{"formula": "polar orthorhombic (Pca21) ZrO2 with Y on 12.5% of the cation sites and compensating vacancies on 3.12% of the O sites", "case": "(001) film at 0% biaxial strain, one quasi-random Zr28Y4O62 cell", "xc": "r²SCAN+rVV10", "remark": "a more distorted form of the stress-free polar phase is lower", "⟨Z*⟩ of Y [e]": 3.99, "⟨Z*⟩ of Zr [e]": 5.29, "⟨Z*⟩ of O [e]": -2.65}